Computed values

When fluorite-type scandium(II) hydride (space group No. 225) is calculated with r2SCAN, the net magnetic moment μ is 0.00 μ_B/atom.